DFT results

According to DFT (r2SCAN), Sc2In3AlN6 in No. 12 has a harmonic average of the effective mass of holes over crystal directions of 0.480 m0.
According to hybrid DFT (HSE06), AuAg in No. 129 (remark: doubtful: it includes the strain energy of another functional's geometry) has an enthalpy of formation of -0.03 eV per atom. Measurements on Ag0.5Au0.5 (alloy, Fm-3m) find a formation enthalpy of -0.95 kcal/mol (solid solution).
At the HSE06+D3(BJ) level, In2AlGaO6 in No. 8 shows a computed Eg of 3.78 eV.
At the hybrid DFT (HSE06) level, VNi2Al in Fm-3m shows an enthalpy of formation of -0.40 eV per atom.
At the hybrid DFT (HSE06) level, Zr2Nb2CN3 in P4mm shows an enthalpy of formation of -1.35 eV per atom.
At the MACE-MPA-0 (machine-learned potential) level, ScCuIn in P63/mmc shows a bulk elastic modulus of 75 GPa.
At the DFT (r2SCAN) level, BeZn3SeTeS2 in No. 25 shows an orientationally averaged electronic relative permittivity εr,∞ of 6.216 and a polarization-averaged long-wavelength refractive index of 2.493.
According to r²SCAN+rVV10, ZrSnSe4 in No. 12 (fixed ZrTiSe4 cell) (remark: without LO-TO splitting) has an ω_max(Γ) of 270 1/cm.